First-principles data

Within HSE06, a (101) film of Ta3WMn2 (about 12 Å thick ({310} on the underlying cubic axes), with Fe for the outermost Mn) is found to have a magnetic moment of 0.2 μB per atom.
MnCo2Zn (space group Fm-3m) was studied in WC, where its magnetic moment equals 0.8 μB per atom.
Within HSE06, Fe4AsPO11 (space group P1) (remark: not the ground state) is found to have a magnetic moment of 1.2 μB per atom.
Within HSE06, Ni4Cu5 (space group I4/mmm) (remark: doubtful: the cells may be in different spin or electronic states, so their differences needn't come from the stated change) is found to have a magnetic moment of 0.3 μB per atom.
Gd2BiO2 (space group Fmmm) was studied in GGA-PBEsol, where its magnetic moment equals 2.8 μB per atom.
Fe3Co2Pd (space group P4/mmm) was studied in HSE06, where its magnetic moment equals 2.3 μB per atom.
Within GGA-PBEsol, V3Se4(0001) surface (space group P6_3/m) (8.3 Å thick film) is found to have a magnetic moment of 0.2 μB per atom.
Within PBEsol+SOC, Co2VSiGe (space group Cmcm) is found to have a magnetic moment of 0.2 μB per atom.